Calculated properties

[PBEsol on HSE06 geometries] 4H-SiC in P63mc, Ti on Si's site next to a vacancy of C, 4H polytype, charge +1, spin 1/2, on the hexagonal site of C and the quasi-cubic site of Si, about Cs symmetry, nucleus: C with 4 Si at 1.86 to 1.89 Å, 3.64 Å from the atom with the most spin, mean of 2 alike: isotropic ¹³C hyperfine coupling a = 9.05 MHz, axial ¹³C hyperfine coupling b (A∥ = a + 2b) = 2.57 MHz, net spin on the atom (in its Voronoi cell) = 0.027 electrons
[PBEsol on HSE06 geometries] cubic diamond (C), Cl at a substitutional site (Cl(C)), charge +1, spin 1, about C2v symmetry, nucleus: C with 4 C at 1.48 to 1.56 Å, 1.48 Å from the atom with the most spin, mean of 2 alike: isotropic ¹³C hyperfine coupling a = -2.26 MHz, axial ¹³C hyperfine coupling b (A∥ = a + 2b) = -0.57 MHz, net spin on the atom (in its Voronoi cell) = 0.004 electrons
[HSE06] low quartz (SiO2), C–Ga defect pair (C(O)–Ga(Si)), charge -1, spin 1, about C1 symmetry, nucleus: C with 1 Si at 1.77 Å and 1 Ga at 1.89 Å, part of the defect and with the most spin: isotropic ¹³C hyperfine coupling a = 103 MHz, axial ¹³C hyperfine coupling b (A∥ = a + 2b) = -36.3 MHz, net spin on the atom (in its Voronoi cell) = 1.702 electrons, net s spin on the atom (in its PAW sphere) = 0.057 electrons, net p spin on the atom (in its PAW sphere) = 0.792 electrons
[DD-PBE0 on HSE06 geometries] alpha-Al2O3 in #167, C–N defect pair (C(O)–N(O)), charge +2, spin 1/2, about C1 symmetry, nucleus: C with 1 N at 1.41 Å, 1 O at 1.49 Å and 3 Al at 2.14 to 2.26 Å, part of the defect and with the most spin: isotropic ¹³C hyperfine coupling a = 95.7 MHz, axial ¹³C hyperfine coupling b (A∥ = a + 2b) = 61.8 MHz, net spin on the atom (in its Voronoi cell) = 0.554 electrons